Calculated properties

tetragonal YPdGa6 in P4/mmm
functional: r²SCAN
elastic constant (C11): 106 GPa
elastic constant (C12): 73.8 GPa
elastic constant (C13): 81.2 GPa
elastic constant (C33): 125 GPa
elastic constant (C44): 23.7 GPa
elastic constant (C66): 16.0 GPa

tetragonal Ni4Pt4Ga in I4/mmm
functional: r²SCAN
nearest neighbours (Pt–Ga): 2.51 Å
nearest neighbours (Ni–Ni): 2.56 Å

Nb3Mo3B4 in Amm2
functional: r²SCAN
resistivity times mean free path along worst axis: 16.3 ×10⁻¹⁶ Ω m²

monoclinic Li4RhHfO6 in C2
functional: r²SCAN
energy of formation: -2.27 eV per atom

monoclinic Ca2YRuO6 in P21/c, 99Ru Mössbauer effect
functional: r²SCAN
isomer shift against Ru metal (Ru): 0.07 mm/s
quadrupole coupling (Ru): -0.11 mm/s
field gradient Vzz (Ru): -1.46 ×10²¹ V/m²
field gradient's asymmetry (Ru): 0.71

monoclinic FeSn2(BO3)2 in C2/m
functional: r2SCAN+U+rVV10
bulk modulus: 37 GPa

monoclinic C36H38N4O2 in C2
functional: HSE06
calculated least direct gap: 3.44 eV
calculated band gap with spin-orbit coupling: 3.42 eV

orthorhombic CaAg2In3 in Immm
functional: r²SCAN
plasma frequency: 4.90 eV
rms Fermi velocity: 7.38 ×10⁵ m/s
resistivity times mean free path: 16.2 ×10⁻¹⁶ Ω m²
lowest plasma frequency: 4.07 eV
highest plasma frequency: 5.95 eV
resistivity times mean free path along best axis: 11.4 ×10⁻¹⁶ Ω m²